Computed values

At the r2SCAN+rVV10 level, the band of the Si-H stretch of SiH3 bonded to O (the 3rd highest in wavenumber of 3 such; one mode per cell) at the reacting site before the step O-H* + O-SiH3* → (O)2SiH2* + H2 (earlier: SiH3(NiPr2) binds at O-H and loses NiPr2 as HNiPr2) on amorphous InGaZnO4 with 6.9 OH per nm² (1.2 nm² cell) (remark: not checked against measurements; one small patch, and a learned potential made the glass) shows an out-of-plane IR intensity per cell of 1.9 km/mol.
At the LAK on r2SCAN geometries level, a Ga atom (bonded to 4 O; 3.30 Å from the defect) at an O vacancy (charge +2; the missing O was bonded to 2 Ga and 1 Zn; nearest metals Ga at 1.9 Å, Zn at 2.0 Å, Ga at 2.7 Å, Ga at 3.3 Å and Zn at 3.4 Å) in gallium zinc oxide (amorphous, 1 Ga per 1 Zn) (remark: such values missed their lab check; a learned potential made the glass) shows a ⁷¹Ga C_Q of 13.8 MHz.
At the PBEsol on r2SCAN geometries level, vacancy-assisted Ti migration in iridium oxide (P4_2/mnm) (on the Ir sublattice, in a pair with one Ir vacancy) (remark: not checked against measurements; a lower path may be missing; activation energies built on it missed their lab check) shows a migration energy along [001] of 4.88 eV, an upper limit on the migration energy for diffusion in all three dimensions of 4.88 eV and a maximum saddle-point energy of the dopant-moving jumps, with the lowest dopant–vacancy pair as zero of 2.48 eV.
According to r2SCAN+rVV10, a neutral Mg atom on In's site in bare InAs(110) (surface cell area 1.57 nm²) has a q_Bader(Mg), first atomic layer of 1.55 e, a Bader charge of the Mg atom in the second atomic layer of 1.58 e, a Mg Bader charge, third atomic layer of 1.59 e, a Bader charge of the Mg atom in the fourth atomic layer of 1.59 e and a net Bader charge on the Mg atom in the sixth atomic layer of 1.59 e.
According to HISS, an oxygen vacancy close to the interface between amorphous Al2O3 and (-201) β-Ga2O3 (at a depth of 3.1 Å in amorphous Al2O3 from interface 1, 3-fold coordinated by Al) (remark: one site in one model; one charge is only metastable; a lower structure may be missing; the same calculation in HSE06 missed its lab check) has a (+2/+1) defect level above EV of β-Ga2O3 of 6.03 eV and a (+2/0) defect level above EV of β-Ga2O3 of 5.60 eV.
According to LC-ωPBE-D3(BJ)/SMD//B3LYP-D4, the SiF3-NHSi(OH)3 + H3PO4 reaction in water (Si–N bond breaking, silicon nitride cluster model) (3 added explicit waters, c(etchant) = 1 mol/L, along the associative path) (remark: this method missed its lab check; the change with temperature is unreliable; another path, with a much lower barrier, may be taken instead; ωB97M-V's Si-N barriers are far below those from measured etch rates) has a base-10 logarithm of the per-bond Eyring rate in s⁻¹ at 80 °C and an etchant concentration of 1 mol L⁻¹ of 7.3 and a base-10 logarithm of the per-bond Eyring rate in s⁻¹ at 160 °C and an etchant concentration of 1 mol L⁻¹ of 6.2.
According to rev-vdW-DF2, Mo(C6H6) adsorbed on tetragonal MoSi2(110) with mixed Mo/Si termination (remark: this method missed its lab check) has a formation energy (reference species: Mo(s), CH4(g), H2(g)) of 5.77 eV.
According to PBEsol, the band of the rock of CH3 bonded to C (4 modes per cell) at the reacting site after the step Ru(dmbd)(CO)3 → Ru(dmbd)(CO)2* + CO* (dmbd = 2,3-dimethylbutadiene) on bare tungsten (110) substrate (1.1 nm² supercell) (remark: such values missed their lab check in r2SCAN+rVV10; the product may have lower forms) has a harmonic vibrational frequency (intensity-weighted average) of 978 1/cm.
According to r2SCAN molecular dynamics, the recoil ejection of N from the surface of initially bare Cu(111), then modified (added N: 1.5 per nm²) (kick along the outward normal to the N atom, which has 3 N-Cu bonds to the surface and is outermost, 0.66 nm² cell at 0 K) (remark: not checked against measurements) has an outward kinetic energy of escaped nitrogen (estimated, 3.786 eV recoil) of 0.08 eV and an outward kinetic energy of escaped nitrogen (estimated, 5.242 eV recoil) of 1.62 eV.
At the r2SCAN level, self-trapped holes (a peroxide at charge +2) in amorphous In-Ga oxide (In:Ga = 1:5) (averaged over sites at the valence band maximum) (remark: a learned potential made the glass; not checked against measurements, and a related check on crystals missed) shows a (+2/0) transition level below the conduction band of 1.89 eV and a (+2/0) transition level above the valence band of 0.10 eV.
At the binary-encounter-Bethe (BEB) theory on G0W0 levels//ωB97X-D3(BJ) level, gaseous MgClI (name: chloroiodomagnesium) (remark: not checked against measurements) shows a total cross section for ionization by electron impact at 100 eV of 10.5 Å², a total cross section for ionization by electron impact at 200 eV of 7.62 Å², a total cross section for ionization by electron impact at 500 eV of 4.17 Å² and a total cross section for ionization by electron impact at 1000 eV of 2.45 Å².
At the HSE06 level, a Ga dangling bond (backed by two As and one O) with added SH near the interface of Al2O3 on Ga-terminated GaAs(001) (depth 0.7 Å in GaAs from interface 1, upper cation-terminated GaAs(001)/Al2O3 interface) (remark: one site in one model; the site was built around H, so may be tight; a lower structure may be missing; the passivant also bonds to other atoms; not checked against measurements) shows an EB vs. free SH radical, positive if bound, constant charge 0 of 2.66 eV, a SH dissociation energy to the free SH radical, Fermi level at the valence-band edge of GaAs of 1.51 eV, a binding energy (positive if bound) relative to a free SH radical, Fermi level at mid-gap of GaAs of 2.14 eV and a binding energy (positive if bound) relative to a free SH radical, Fermi level at the CBM of GaAs of 2.52 eV.
According to B2GP-PLYP-D3(BJ)//ωB97X-D3(BJ), the gas-phase dissociative electron attachment e⁻ + SbCl2(NEt2) → SbCl2 + NEt2⁻ (remark: not checked against measurements) has a thermodynamic energy threshold E_thr at 0 K of 1.78 eV.
At the HSE06 level, interstitial Cl in Al2SbAs (P-4m2) (an ordered alloy) (remark: a lower state may be missing; this method missed its lab check) shows a highest stable defect charge state of 1 e and a lower limit of the stable charge states of -1 e.
At the PBE0-D3(BJ)/SMD//B3LYP-D4 with no outer waters level, the aqueous conversion of [Y(NO3)(OH)(H2O)5]⁺ (distorted dodecahedral, singlet, ligand bound by 2 O) to [Y(NO3)(OH)(H2O)6]⁺ (dodecahedral, singlet, ligand bound by 1 O) (balanced by liquid water; ligand, in any protonation state: nitrate) (remark: not checked against measurements) shows a standard Gibbs energy change at 25 °C of 12.5 kJ/mol.
At the RPBE on r2SCAN geometries level, niobium in place of an tantalum atom in amorphous Ta40W35Si25 (averaged over the different sites) (remark: not checked against measurements; a learned potential made the glass; only 2 sites gave a value) shows a substitutional energy with respect to bulk niobium and bulk tantalum of -0.06 eV.